* Co7V3 (C2/m): hybrid DFT (HSE06) DOS within ~0.2 eV of EF 0.339 states/eV per atom
* GaIr2Ni4Si (P-4m2), antimony replacing silicon (Sb_{Si}), 1 of 4 replaced: DFT (r2SCAN) DOS within ~0.4 eV of EF 0.758 states/eV per atom, spin polarisation near the Fermi level -48.76 %, total spin magnetic moment of the cell 9.747 Bohr magnetons, maximum local spin moment 0.767 Bohr magnetons
* In2Pt3 (P6_3/mmc), palladium replacing platinum (Pd_{Pt}), 1 of 24 replaced: DFT (r2SCAN) lattice parameter a 5.613 Å, cell parameter along the c axis 13.82 Å, average distance from the impurity site to the 11 nearest atoms 2.828 Å, ΔV_atom/V_atom -0.062 %
* TiVGe (I4/mmm), (001) surface, 6.9 Å film: DFT (r2SCAN) surface energy γ 1.66 J/m²